At the r2SCAN + Boltzmann transport level, fcc Ir(111) with one adsorbed Si atom per cell (102 Å² surface cell) (remark: this method missed its lab check) shows a non-specularity 1 − p of electron scattering (0 if specular) of 0.684, a (ρ − ρ_bulk)·d per surface of a thick film of 4.01 μΩ cm nm, a diffuse scattering cross-section per defect, σ_diff of 18.2 Å² and an added resistivity × thickness versus the clean surface, scaled to one defect per nm² of 1.07 μΩ cm nm.